First-principles data

According to CCSD(T)//ωB97X-D3(BJ), the gas-phase dissociative electron attachment e⁻ + Si(OH)2(OEt) → Si(OH)2 + OEt⁻ (remark: not checked against measurements) has an E_th (thermochemical, 0 K) of 1.20 eV.

At the r2SCAN+SOC level, orthorhombic ZrP2 in No. 62 (r2SCAN-optimized geometry with lattice parameters b < a < c) shows a specific Sharvin conductance, (001) plane of 0.0871 ×10¹⁵ S/m², a specific Sharvin conductance, (100) plane of 0.171 ×10¹⁵ S/m², a specific Sharvin conductance, (010) plane of 0.140 ×10¹⁵ S/m², a specific Sharvin conductance, (110) plane of 0.151 ×10¹⁵ S/m², a specific Sharvin conductance, (101) plane of 0.151 ×10¹⁵ S/m² and a specific Sharvin conductance, (011) plane of 0.137 ×10¹⁵ S/m².